First-principles data

optB88-vdW predicts that neutral Li at an interstitial site in strontium bismuth oxide (SrBiO3) [R3] (30-atom supercell) has a theoretical largest gap near EF of 1.206 eV and a theoretical HOMO-LUMO gap of 0.296 eV.
r2SCAN meta-GGA gives gamma-MnO2(001) surface [C2/m] (15.0 Å thick film) (remark: not the ground state) a maximum local spin moment of 2.684 μB.
r2SCAN meta-GGA predicts that calcium rhodium germanide (CaRh2Ge2) [I4/mmm] has a unit-cell parameter a of 4.142 Å, a lattice constant c of 10.41 Å, a density of 7.275 g cm⁻³, a mean nearest-neighbour (NN) spacing of 2.592 Å and a minimum nearest-neighbour distance of 2.437 Å.
HISS predicts that the (010) facet of V-Pd compound VPd5 [Cmmm] (5.7 Å thick film) has a density of electronic states g(E) within roughly 0.2 eV on either side of the Fermi level of 0.462 states/eV per atom, a spin polarization P close to the Fermi level of 18.44 % and a maximum local spin moment of 1.969 μB.